Ga5PSb4 (Imm2, orthorhombic) was studied in r²SCAN, where its CBM effective mass equals 0.04 m_e.

CaSiN2 (I-42d, tetragonal) was studied in r²SCAN, where its CBM effective mass equals 1.34 m_e.

Within LDA, SrAl2Ge2O8 (P-3) is found to have a CBM effective mass of 0.43 m_e.

TiHf3S8 (R-3m, rhombohedral) was studied in r²SCAN+SOC, where its CBM effective mass equals 0.62 m_e.